Simulation summary

Within HSE12s, Al₄Co₅ (#139) is found to have a net magnetization of 0.94 μB/atom. Within DFT (r2SCAN), CuMoO₄ (#15) is found to have a net magnetization of 0.17 μB/atom. Pd₅Ni₄ (#71) (+1% [100] uniaxial strain) was studied in DFT (r2SCAN), where its net magnetization equals 0.59 μB/atom. UPt (#63) was studied in DFT (PBEsol) (remark: doubtful: a label or description may not fit the structure that was computed), where its net magnetization equals 0.46 μB/atom. In experiments on it, the saturation moment per atom is 0.113 μB (CrB type). Within DFT (LDA), full-Heusler MnCo₂Al (under biaxial strain of -0.75% in the (001) plane) is found to have a net magnetization of 1.00 μB/atom. In experiments on unstrained MnCo2Al (L2_1 Heusler, Fm-3m), the saturation moment per atom is 1.01 μB. Within hybrid DFT (HSE06), Ti2Mo5Co (Pmmm) (+2% uniaxial strain along [100]) is found to have a net magnetization of 0.16 μB/atom. Fe2I5Br (Cm) was studied in r2SCAN+rVV10, where its net magnetization equals 1.25 μB/atom. TaMnIr2 (P4/mmm) (spins 120° spiral) was studied in DFT (LDA) (remark: doubtful), where its net magnetization equals 0.00 μB/atom. Within r2SCAN+SOC, Mn3Si (Fm-3m) (+1% biaxial strain in the (001) plane) is found to have a net magnetization of 0.75 μB/atom. Within HSE06+D3(BJ), CuSnO₂ (#12) (under biaxial strain of -3% in the (010) plane) is found to have a net magnetization of 0.00 μB/atom. Ru₄Rh₃Co (#6) ((001) plane strained biaxially by +1.6%, remaining dimensions unchanged) was studied in DFT (PBEsol), where its net magnetization equals 0.23 μB/atom. Within HISS, Dy3Ag3Si2Ge (P-62m) is found to have a net magnetization of 1.68 μB/atom. Within LAK, La2FeAlO6 (P4/mmm) is found to have a net magnetization of 0.50 μB/atom. Within hybrid DFT (HSE06), Na₃RuF₇ (#8) is found to have a net magnetization of 0.18 μB/atom. Within DFT (r2SCAN), CrPt6Au (P4/mmm) (spins alternating (110) planes) is found to have a net magnetization of 0.00 μB/atom. Within MS-PBEl, FeCoPt2Ni2 (P-6m2) is found to have a net magnetization of 1.19 μB/atom. Nb₂Co₃NiSi₄ (#115) was studied in DFT (LDA), where its net magnetization equals 0.00 μB/atom. FeCo₂Pt₅ (#38) was studied in DFT (r2SCAN), where its net magnetization equals 1.18 μB/atom. CoAuAgSn₂ (#156) (AFM stacking of FM (0001) layers) was studied in DFT (PBEsol), where its net magnetization equals 0.00 μB/atom. Fe₂PdB₂ (#127) was studied in DFT (r2SCAN), where its net magnetization equals 1.01 μB/atom. Within DFT (PBEsol), Fe₃Ir₂Pt₄Ni₃ (#10) is found to have a net magnetization of 1.15 μB/atom. Within hybrid DFT (HSE06), weberite-type Gd₃NbO₇ (#20) (external pressure of 15 GPa) is found to have a net magnetization of 1.91 μB/atom. RbCaVI2Cl4 (C2) (spins alternating (110) planes) was studied in DFT (r2SCAN), where its net magnetization equals 0.00 μB/atom. Within hybrid DFT (HSE06), Rb₂FeF₅ (#123) (-1.5% [001] uniaxial strain) is found to have a net magnetization of 0.00 μB/atom.